DFT results

* a Si vacancy near the interface of Si3N4 on Si(001), 1.2 Å into the Si from interface 1: HSE (remark: one site in one model; one charge is only metastable; the defect moves or rebonds away from this site; includes a wider rearrangement of the stack; its rebonding leaves an atom further out short of a bond; this method missed its lab check) ε(+2/0) − E_VBM, Si -0.78 eV, ε(+1/0) − E_VBM, Si -1.37 eV
* o-HfO₂ in Pca2₁, O self-interstitial neighboring the O self-interstitial (Oᵢ–Oᵢ), charge +2, at a 3-fold site of O, C1 symmetry, local vibrational mode: the highest of 3, mainly a stretch of O-O: HSE06 at r2SCAN's lattice (remark: its lab check passed, but had no case like this) harmonic frequency 1047 cm-1
* BH₂F/Rh(100): optB88-vdW//rev-vdW-DF2 (remark: the same calculation in rev-vdW-DF2 missed its lab check; some starts fell apart, so it may be short-lived) energy of adsorption (negative = exothermic) -0.14 eV, ΔE_form with BH₃, HF and H₂ gases as the energy reference -1.59 eV
* (001)-oriented ferroelectric PbTiO₃ film (P4mm) sandwiched between short-circuited cobalt-terminated CoAl(001) electrodes, 16 cation planes thick, ending in TiO2 below and PbO above, CsCl-type CoAl strained to fit the film, abrupt single-domain model, at the top electrode: PBEsol on r2SCAN+rVV10 geometries (remark: the same calculation in r2SCAN+rVV10 missed its lab check; carriers spilled into the film in r2SCAN+rVV10, so barriers and fields reflect a pinned band edge, not the interface; sensitive to spin; includes any change in the interface's bonding) Φn(P away from electrode) − Φn(P toward electrode) 0.73 eV
* near-interfacial O_i defect in an a-Al₂O₃/a-InGaZnO₄ stack, depth of 0.9 Å in amorphous Al₂O₃ from interface 2, 2 O neighbor(s) in charge state +2, 3 Al neighbor(s) in charge state -2, EF = E_VBM of a-InGaZnO₄, referenced to molecular O₂: HISS (remark: one site in one model; not checked against measurements) E_f (q = -1) 4.13 eV, E_f (q = -2) 6.51 eV
* amorphous La2Si2O7, reaction Si-O + HF → Si-F + H-O of one molecule with one Si-O bond, at one 1.61 Å bond picked as typical, with the attacked Si bonded to 4 O, and the leaving O to 1 Si and 3 La at angles of 94°, 96° and 145° to the bond, before the molecule comes: r2SCAN+rVV10 (remark: a learned potential made the glass) atoms-in-molecules (AIM) charge on the Si undergoing attack 3.21 e, partial charge (Bader) on the leaving O -1.55 e
* the reaction SiH3CH3* → SiH2CH3* + H* on Ni-terminated δ-Ni2Si(100) (axes b < a < c) precovered with 5.7 Cl per nm², 1.05 nm² cell: harmonic transition-state theory on RPBE//rev-vdW-DF2 (remark: the layer rearranges into a higher form than its reference, and a lower one may exist; the saddle is mainly another motion than the bond's breaking) log10(k_rev/s⁻¹) at 300 °C, per site at unit coverages 8.2
* beta-Si3N4 in P63/m, C on Si's site next to Hf on Si's site, charge -1, spin 1/2, about Cs symmetry, nucleus: N with 1 C at 1.46 Å and 2 Si at 1.74 to 1.78 Å, 1.46 Å from the atom with the most spin, mean of 2 alike: HSE ¹⁴N isotropic hyperfine coupling constant 1.16 MHz, ¹⁴N dipolar HFCC A_dip (A∥ = A_iso + 2A_dip) 3.00 MHz, spin-up minus spin-down electron count in the atom's Voronoi cell 0.059 electrons, local p-channel spin population (PAW-sphere projection) 0.017 electrons
* alpha-GaN, As incorporated on the N sublattice neighboring F incorporated on the N sublattice (As_N–F_N), charge +1, spin 1/2, about C1 symmetry, nucleus: Ga with 4 N at 1.93 to 1.95 Å, 5.1 Å from the atom with the most spin: r2SCAN on HSE06 geometries (remark: this charge is never the stable one; the isotropic part lacks core polarization; in a test radical the isotropic part was over 25% off the all-electron value) ⁶⁹Ga isotropic hyperfine coupling 50.6 MHz, anisotropic part (A∥ − a_iso)/2 of the ⁶⁹Ga hyperfine interaction 3.32 MHz
* ZB InAs, Cr incorporated on the In sublattice (Cr_In), 300 K, defect conc. 1E20/cm3, q = +1, 2 unpaired e⁻, relaxation-time approx., excl. free-carrier scattering: HSE06 (partly with r2SCAN force constants) + T-matrix and Boltzmann transport (remark: the same calculation in r2SCAN missed its lab check on dopants that give free carriers; the defect's scattering is probably a little low; leaves out scattering by the defect's spin or reorientation) phonon frequency at 50% thermal conductivity accumulation 0.98 THz, phonon mean free path at 50% cumulative thermal conductivity 420 nm
* LaAlO₃ with an amorphous structure, one He atom: rev-vdW-DF2 on r2SCAN+rVV10 geometries (remark: not checked against measurements; a learned potential made the glass; in some cells the top is approximate, as no saddle converged) median permeation barrier over 5 cells (highest point on the lowest-barrier path through the glass, relative to the free gas) 1.21 eV
* amorphous Ga2O3, O atom (bonded to 3 Ga; 2.83 Å from the defect) at an O vacancy holding one H (charge +1; as H on metal; the missing O was bonded to 3 Ga; nearest metals Ga at 1.7 Å, Ga at 2.1 Å, Ga at 2.3 Å, Ga at 3.3 Å and Ga at 3.3 Å): r²SCAN (remark: such values missed their lab check; a learned potential made the glass) nuclear quadrupole coupling constant C_Q of ¹⁷O 6.16 MHz, quadrupole asymmetry parameter η 0.33
* clean Ir(111) surface, Si atom (bonded to 2 C and 2 Cl) of intact adsorbed SiMe2Cl2, surface coverage 0.98 nm⁻²: r2SCAN ΔSCF on r2SCAN+rVV10 geometries (remark: not checked against measurements; at best metastable, as a reacted form is lower) core-level Si 2p3/2 binding-energy shift (relative to Si bonded to 2 C and 2 Cl in gaseous SiMe2Cl2, after adding the adsorbate-free surface's work function) -0.79 eV, initial-state part of the Si 2p3/2 shift (relative to Si bonded to 2 C and 2 Cl in gaseous SiMe2Cl2, after adding the adsorbate-free surface's work function) 1.03 eV, final-state (screening) part of the Si 2p3/2 shift (relative to Si bonded to 2 C and 2 Cl in gaseous SiMe2Cl2, after adding the adsorbate-free surface's work function) -1.82 eV
* SiCl₃OC(CH₃)(CHC(CH₃)(O))* → acac* + SiCl₃* step on ScSi(010) (Sc/Si termination, axes c < a < b), acac: acetylacetonate: rev-vdW-DF2 (remark: this method missed its lab check; the path may rise further; it probably has a faster way to split; only an estimate, as no saddle converged) transition-state energy relative to the gas-phase reactant -3.30 eV
* tetragonal ZrSiO₄ in I4₁/amd, interstitial Li (Liᵢ) diffusion, path: the lowest for long-range travel along one line, charge +1: GGA-PBEsol (remark: not checked against measurements) diffusion energy barrier 0.06 eV, pressure derivative of the migration barrier, dE_m/dP -0.4 Å³, biaxial strain sensitivity of the activation energy for migration, (001) plane, tension positive 4 meV/%, minimum strain derivative of the migration barrier over orientations, uniaxial stress along [100] (tensile strain positive) -15 meV/%, (∂Em/∂ε)_max over orientations, uniaxial stress along [100], tension positive 19 meV/%
* amorphous Ga-Zn mixed oxide with a molar Ga-to-Zn ratio of 2:1, Ga atom (bonded to 4 O; 3.30 Å from the defect) at an O vacancy holding one H (charge -1; as H on metal; the missing O was bonded to 2 Ga and 1 Zn; nearest metals Ga at 1.8 Å, Ga at 1.9 Å, Ga at 3.1 Å, Ga at 3.1 Å and Zn at 3.3 Å): LAK on r2SCAN geometries (remark: such values missed their lab check; a learned potential made the glass; metals trap two of the electrons) ⁷¹Ga quadrupole coupling C_Q (eQV_zz/h) 29.7 MHz